First-principles data

V2Cr3 [I4/mmm], +0.5% biaxial strain in the (110) plane by DFT-r2SCAN => perpendicular strain ε⊥ along the (110) normal -0.532 %
Mn3FeAl4 [P4/mmm], -1.5% biaxial strain in the (110) plane by DFT-PBEsol => perpendicular strain ε⊥ along the (110) normal 1.119 %
NbSiAs [P4/nmm], -2% biaxial strain in the (110) plane by DFT-r2SCAN => perpendicular strain ε⊥ along the (110) normal 0.802 %
GeS2 [I-42d], -1.2% biaxial strain in the (110) plane by DFT-HSE06 => perpendicular strain ε⊥ along the (110) normal 1.139 %
Al2SnSe [I-42d], +3% biaxial strain in the (110) plane by DFT-r2SCAN => perpendicular strain ε⊥ along the (110) normal -1.519 %
chalcopyrite BeSiN2, +2% biaxial strain in the (110) plane by DFT-r2SCAN => perpendicular strain ε⊥ along the (110) normal -0.674 %
SrAl2S4 [I422], +1.6% biaxial strain in the (110) plane by DFT-r2SCAN => perpendicular strain ε⊥ along the (110) normal -1.049 %
Sn3Ge5 [P-4m2], -0.75% biaxial strain in the (110) plane by DFT-r2SCAN => perpendicular strain ε⊥ along the (110) normal 0.617 %
SrPb2Bi [P4/mmm], +1.6% biaxial strain in the (110) plane by DFT-PBEsol => perpendicular strain ε⊥ along the (110) normal -0.934 %
AcAgOSe [P4/nmm], +1.5% biaxial strain in the (110) plane by DFT-r2SCAN => perpendicular strain ε⊥ along the (110) normal -1.080 %
MnRh2Al3 [P4/mmm], +2% biaxial strain in the (110) plane by DFT-r2SCAN => perpendicular strain ε⊥ along the (110) normal -1.243 %
Mg6ZnO7 [I4/mmm], +0.8% biaxial strain in the (110) plane by DFT-r2SCAN => perpendicular strain ε⊥ along the (110) normal -0.534 %
Al3P2As [I-4m2], -0.5% biaxial strain in the (110) plane by DFT-PBEsol => perpendicular strain ε⊥ along the (110) normal 0.511 %
Sn3GeO8 [P-4m2], -2% biaxial strain in the (110) plane by DFT-r2SCAN => perpendicular strain ε⊥ along the (110) normal 2.269 %
Hf3Si2 [P4/mbm], -1% biaxial strain in the (110) plane by DFT-r2SCAN => perpendicular strain ε⊥ along the (110) normal 0.658 %
Ti3Pd5 [P4/mmm], +1.6% biaxial strain in the (110) plane by DFT-r2SCAN => perpendicular strain ε⊥ along the (110) normal -1.292 %
HfO2 [P42/nmc], -3% biaxial strain in the (110) plane by DFT-r2SCAN => perpendicular strain ε⊥ along the (110) normal 1.193 %
GeSe2 [I-42d], +1.5% biaxial strain in the (110) plane by DFT-r2SCAN => perpendicular strain ε⊥ along the (110) normal -1.443 %
W2B [I4/mcm], -0.75% biaxial strain in the (110) plane by DFT-r2SCAN => perpendicular strain ε⊥ along the (110) normal 0.591 %
B2NP [P-4m2], -1.5% biaxial strain in the (110) plane by DFT-r2SCAN => perpendicular strain ε⊥ along the (110) normal 0.641 %
Al4NP2Sb [P-4m2], -0.8% biaxial strain in the (110) plane by DFT-HSE06 => perpendicular strain ε⊥ along the (110) normal 0.635 %
Ir5Ni [P4/mmm], -1% biaxial strain in the (110) plane by DFT-r2SCAN => perpendicular strain ε⊥ along the (110) normal 0.818 %
Al3PAs2 [I-4m2], -0.8% biaxial strain in the (110) plane by DFT-r2SCAN => perpendicular strain ε⊥ along the (110) normal 0.760 %
La6MnZnN2 [I4/mmm], +1.2% biaxial strain in the (110) plane by DFT-PBEsol => perpendicular strain ε⊥ along the (110) normal -0.979 %